[r2SCAN meta-GGA] C5Hf2Nb2V (space group R-3m), neutral vacant hafnium site (Va_Hf), 40-atom supercell, elemental reference states: formation energy E_f = 7.8 eV
[r²SCAN+rVV10] alpha-cobalt (space group P63/mmc), substitutional germanium (Ge_Co), on 1 of 36 sublattice sites: density of states within about 0.4 eV of the Fermi energy = 0.819 states/eV per atom, spin polarization P close to the Fermi level = -65.94 %, maximum spin magnetic moment on a single atom = 1.849 μ_B
[DFT (PBEsol)] Cr4TaW (space group F-43m), neutral vacant tantalum site (Va_Ta), 24-atom supercell, elemental reference states: formation energy E_f = 4.1 eV
[rev-vdW-DF2] LaScCu4 (space group P6/mmm), (10-10) surface, 7.3 Å film (remark: doubtful: it includes the strain energy of another functional's geometry): E_surf = 1.4 J m⁻²
[DFT (PBEsol)] B2Fe5 (space group Cmmm), (100) facet, d_slab = 4.3 Å: calculated band gap = 0.0 eV
[MACE-MPA-0 (machine-learned potential)] MnCo2Sn (space group Fm-3m), Rh substituting for Co, 1 in 16: ΔE_sub = -0.4 eV
[r2SCAN meta-GGA] Pt3Y7 (space group P63mc), neutral vacant yttrium site (Va_Y) (site 3 of 3), 40 atoms per supercell: maximum atomic displacement in the host lattice = 0.441 Å
[vdW-DF-cx] AsIn2S6SbSe2 (space group P1): calculated band gap = 1.7 eV
[DFT-LDA] hafnium disulfide (HfS2) (space group R-3m), sheet, 3L: harmonic mean of the directional hole effective masses = 0.232 m_0
[HSE06 hybrid DFT] Hf9In2Ti (space group P4/mmm), neutral indium interstitial (In_i), 24-atom supercell, elemental reference states (remark: doubtful: it includes the strain energy of another functional's geometry): formation energy E_f = 3.0 eV
[DFT (PBEsol)] Cu2Rh3Y (space group P6/mmm), neutral vacant yttrium site (Va_Y), 36-atom supercell, elemental reference states: formation energy E_f = 5.7 eV
[DFT (PBEsol)] Rb4GaI5 (space group I4), (100) surface, 16.9 Å film: electron affinity (EA) = 1.9 eV
[DFT (PBEsol)] B3HfN2Zr5 (space group Cm): atomic volume = 14 Å^3/atom
[HSE12+SOC] GeSi2Sn (space group I212121): calculated largest spacing between adjacent energy levels near the Fermi level = 0.924 eV, calculated highest occupied to lowest unoccupied eigenvalue gap = 0.924 eV
[HSE03] Al4LaNb2 (space group I4/mmm), (100) facet, d_slab = 10.5 Å: work function = 4.3 eV
[HSE06 hybrid DFT] Sc3GaAl4N8 (space group Cm), Sr substituting for Sc (site 1 of 3), 1 in 6: calculated largest spacing between adjacent energy levels near the Fermi level = 1.785 eV, calculated highest occupied to lowest unoccupied eigenvalue gap = 1.785 eV, total magnetization of the cell = 1 μ_B, maximum spin magnetic moment on a single atom = 0.457 μ_B